Calculated properties

PET-OMAD-S (machine-learned potential) gives BeMgTe4Zn2 [R3m] (remark: without LO-TO splitting) a highest optical phonon frequency at Γ of 467 cm-1.
DFT-LDA predicts that Ge2STe [Pmn21] (remark: without LO-TO splitting) has a highest optical phonon frequency at Γ of 277 cm-1.
GGA-PBEsol gives Ca2Ag3Ga [Cm] a bulk resistivity at room temperature of 28.2 μΩ cm.
GGA-PBEsol predicts that CsCl-type RhMg [Pm-3m] has a ρ of 7.206 g cm⁻³, a mean nearest-neighbour distance of 2.670 angstrom, a lattice constant a of 3.083 angstrom and an average distance from the Mg site to its 8 nearest neighbors of 2.670 angstrom. Experiment gives it a = 3.099 Å (CsCl type, 298 K).
DFT-LDA predicts that F2HTl [R-3m] has a harmonic mean of the directional hole effective masses of 3.180 m0.
r²SCAN+D3(BJ) predicts that CdNSe3 [R-3] has a DOS near EF (about ±0.4 eV) of 0.195 states/eV per atom.
r²SCAN gives FLi6O5P [F-43m] (remark: without LO-TO splitting) a highest optical phonon frequency at Γ of 1052 cm-1.
r²SCAN predicts that beta-molybdenum monoboride [Cmcm] (+1.6% biaxial strain in the (001) plane) has a softest optical mode frequency at q = 0 (negative if unstable) of 176.7 cm-1.
MACE-MPA-0+D3(BJ) (machine-learned potential) predicts that cubic strontium chloride (-2.4% uniaxial strain along [110], other dimensions held) has an E(ε) − E(0) of 3.238 meV per atom and a uniaxial tensile stress (negative in compression) of -1.540 GPa.
rMS-RPBEl predicts that Mg3BN3 (magnesium boron nitride) [P4/mmm] (-1.5% biaxial strain in the (001) plane) has an E(ε) − E(0) of 4.686 meV per atom and an average in-plane stress (σxx + σyy)/2 (tensile > 0) of -4.334 GPa.
r²SCAN+D3(BJ)-ATM+SOC gives ordered Ta1.5Nb2.5Au [Amm2] (at 4 GPa) a DOS near EF (about ±0.2 eV) of 0.868 states/eV per atom.
MACE-MPA-0 (machine-learned potential) gives L12 CuPd3 a ΔEf of -0.07 eV per atom.
HSE predicts that half-Heusler TiCoAs [F-43m] (at 8 GPa) has a theoretical bandgap of 1.84 eV.
r²SCAN predicts that Ca2IrO3 [Immm] has a softest optical mode frequency at q = 0 (negative if unstable) of 139.2 cm-1.
HSE gives Al3GaO8Zn2 [R-3m] a theoretical direct gap Eg,dir of 5.553 eV.
r²SCAN+D3(BJ)-ATM predicts that PdF4 [Fdd2] (+1.6% biaxial strain in the (001) plane) (remark: doubtful) has an orientationally averaged electronic relative permittivity εr,∞ of 4.145 and a zero-frequency electronic refractive index (directional average) of 2.036.
optB86b-vdW predicts that NiCuTe [F-43m] (-3% biaxial strain in the (001) plane) has a DOS near EF (about ±0.2 eV) of 0.516 states/eV per atom, a ⟨vF⟩ of 5.655 10⁵ m/s, an E(ε) − E(0) of 7.708 meV per atom and an average in-plane stress (σxx + σyy)/2 (tensile > 0) of -2.097 GPa.
PET-MAD-S 1.6 (machine-learned potential) gives AgH3NI [P21/m] a mean atomic volume of 16.1 Å^3/atom.
r²SCAN predicts that CPSb2Zr4 [P-3m1] has a mean atomic volume of 19.6 Å^3/atom.
PET-MAD-S 1.6 (machine-learned potential) predicts that C5Si2TiW2 [R3m] (+2% uniaxial strain along [0001]) (remark: without LO-TO splitting) has a highest optical phonon frequency at Γ of 757 cm-1.
HSE gives GdO4Sb [P2/c] an incompressibility of 122 GPa.
DFT-LDA gives AuGaTi [F-43m] (-3.6% biaxial strain in the (001) plane) a theoretical bandgap of 0.51 eV.
B3PW91 predicts that As5In6Sb [P-4m2] has a theoretical bandgap of 0.33 eV.
AM05 gives CuMo2O8Y [P-1] an electron effective mass m* of 1.32 m0.
GFN1-xTB (tight binding) gives Al2As2GaP [P3m1] (at 4 GPa) a mean atomic volume of 21.0 Å^3/atom.
r²SCAN+D4+SOC predicts that AsCa3Na3Sb2 [P-62m] (remark: doubtful) has an electron effective mass m* of 0.30 m0.
HSE gives Al2In3P2Sb3 [R3m] (+3% uniaxial strain along [1-100]) an E(ε) − E(0) of 5.967 meV per atom and a uniaxial tensile stress (negative in compression) of 2.209 GPa.
SevenNet-0 (machine-learned potential) gives ordered ZnSe0.25Te0.75 [R-3m] a mean atomic volume of 22.7 Å^3/atom.
r²SCAN gives CaCuLaPd [Amm2] (remark: without LO-TO splitting) a highest optical phonon frequency at Γ of 179 cm-1.
GGA-PBEsol gives BeBrCl2Cs [Cc] (+1.2% uniaxial strain along [100]) a mean atomic volume of 31.4 Å^3/atom.
DFT-LDA gives SeTi3 [R-3c] a softest optical mode frequency at q = 0 (negative if unstable) of -46.75 cm-1.
r²SCAN-L gives ZrTi3O2S2 [P3m1] (on the lattice of ZrTi3C2S2) a DOS near EF (about ±0.2 eV) of 0.729 states/eV per atom.